Simulation summary

r2SCAN run on Sr2ZrRh4Sb3 (space group P-4m2) finished: shortest Rh–Sb distance = 2.64 Å, shortest Zr–Rh distance = 2.69 Å, shortest Sr–Sb distance = 3.36 Å
r2SCAN run on Na3La9O3(BO3)8 (space group P-62m) finished: shortest B–O distance = 1.37 Å, shortest La–O distance = 2.41 Å, shortest Na–O distance = 2.43 Å
r2SCAN run on Y6Mg5Zn (space group Cmmm) finished: shortest Y–Zn distance = 3.16 Å, shortest Y–Mg distance = 3.22 Å
r2SCAN run on BaPdPtAl5 (space group Imm2) finished: shortest Pd–Al distance = 2.37 Å, shortest Pt–Al distance = 2.39 Å, shortest Ba–Pd distance = 3.49 Å
r2SCAN run on Np2Pt2In (space group P4/mbm) finished: shortest Np–Pt distance = 2.89 Å, shortest Pt–In distance = 3.03 Å
r2SCAN run on TiCuGa (space group Immm) finished: shortest Cu–Ga distance = 2.39 Å, shortest Ti–Cu distance = 2.77 Å
r2SCAN run on Rb3NaPb4 (space group Cmcm) finished: nearest-neighbour Pb–Pb distance = 3.06 Å, shortest Na–Pb distance = 3.24 Å, shortest Rb–Pb distance = 3.69 Å
r2SCAN+rVV10 run on HfS2 (hafnium disulphide) (space group P63/mmc) finished: shortest Hf–S distance = 2.54 Å
r2SCAN run on SrGa2P2 (space group R-3m) finished: nearest-neighbour Ga–Ga distance = 2.43 Å, shortest Ga–P distance = 2.45 Å, shortest Sr–P distance = 3.05 Å
r2SCAN+U+rVV10 run on Cs2VCl4 (space group I4/mmm) finished: shortest V–Cl distance = 2.51 Å, shortest Cs–Cl distance = 3.45 Å
r2SCAN+rVV10 run on C4H6CuN3 (space group I-42d) finished: shortest C–H distance = 1.09 Å, shortest C–N distance = 1.33 Å, shortest Cu–N distance = 1.91 Å
r2SCAN run on Sc2VCo2 (space group C2/c) finished: shortest V–Co distance = 2.31 Å, shortest Sc–Co distance = 2.74 Å
r2SCAN+rVV10 run on SrLaAgS3 (space group P21/m) finished: shortest Ag–S distance = 2.52 Å, shortest La–S distance = 2.88 Å, shortest Sr–S distance = 3.04 Å
r2SCAN run on Ti2PtGa (space group P4/mmm) finished: shortest Pt–Ga distance = 2.80 Å, nearest-neighbour Ti–Ti distance = 2.80 Å
r2SCAN+rVV10 run on Na3LaSm2Se6 (space group C2/m) finished: shortest Sm–Se distance = 2.92 Å, shortest La–Se distance = 2.99 Å, shortest Na–Se distance = 2.99 Å
r2SCAN run on VMnFe2 (space group P4/mmm) finished: shortest Mn–Fe distance = 2.51 Å, shortest V–Fe distance = 2.51 Å
r2SCAN+rVV10 run on CsNpSiS4 (space group P-1) finished: shortest Si–S distance = 2.10 Å, shortest Np–S distance = 2.84 Å, shortest Cs–S distance = 3.44 Å
r2SCAN+rVV10 run on Ba2SnTe5 (space group Cm) finished: shortest Sn–Te distance = 2.80 Å, nearest-neighbour Te–Te distance = 2.81 Å, shortest Ba–Te distance = 3.62 Å
r2SCAN+rVV10 run on K2ReI2Cl4 (space group I4/mmm) finished: shortest Re–Cl distance = 2.36 Å, shortest Re–I distance = 2.73 Å, shortest K–I distance = 3.61 Å
r2SCAN run on Nb3GeN (space group Cmcm) finished: shortest Nb–N distance = 2.13 Å, shortest Nb–Ge distance = 2.64 Å
r2SCAN run on CePa3O8 (space group R-3m) finished: shortest Pa–O distance = 2.20 Å, shortest Ce–O distance = 2.44 Å
r2SCAN run on Sr2Zn3GaGe4 (space group P-4m2) finished: shortest Zn–Ge distance = 2.49 Å, shortest Ga–Ge distance = 2.62 Å, shortest Sr–Zn distance = 3.38 Å
r2SCAN run on TaNbAuC (space group R3m) finished: shortest Ta–C distance = 2.16 Å, shortest Nb–C distance = 2.19 Å, shortest Ta–Au distance = 2.87 Å
r2SCAN+rVV10 run on K5SrNbP4 (space group Cc) finished: shortest Nb–P distance = 2.40 Å, shortest Sr–P distance = 3.09 Å, shortest K–P distance = 3.19 Å
r2SCAN run on Er3Ga5O12 garnet finished: shortest Ga–O distance = 1.84 Å, shortest Er–O distance = 2.32 Å
r2SCAN run on MnTiN2 (space group Pnma) finished: shortest Ti–N distance = 1.97 Å, shortest Mn–N distance = 2.06 Å
r2SCAN+rVV10 run on GeVTe6 (space group C2/m) finished: shortest Ge–V distance = 2.58 Å, shortest Ge–Te distance = 2.73 Å, nearest-neighbour Te–Te distance = 2.75 Å, shortest V–Te distance = 2.77 Å
r2SCAN run on NiPd5Au6 (space group Immm) finished: shortest Pd–Au distance = 2.76 Å, shortest Ni–Au distance = 2.79 Å
r2SCAN+rVV10 run on Ba2Mg2Sb3 (space group C2/m) finished: shortest Mg–Sb distance = 2.82 Å, nearest-neighbour Sb–Sb distance = 2.86 Å, shortest Ba–Sb distance = 3.47 Å
r2SCAN+rVV10 run on ordered Rb0.375K0.5Na0.125Cl (space group R-3m) finished: shortest Na–Cl distance = 3.03 Å, shortest K–Cl distance = 3.09 Å, shortest Rb–Cl distance = 3.21 Å
r2SCAN+rVV10 run on Ba4SiSeI2 (space group P2/m) finished: shortest Ba–Si distance = 3.19 Å, shortest Ba–Se distance = 3.30 Å, shortest Ba–I distance = 3.63 Å
r2SCAN run on Y2PdZn (space group Fm-3m) finished: shortest Y–Pd distance = 3.06 Å, shortest Y–Zn distance = 3.06 Å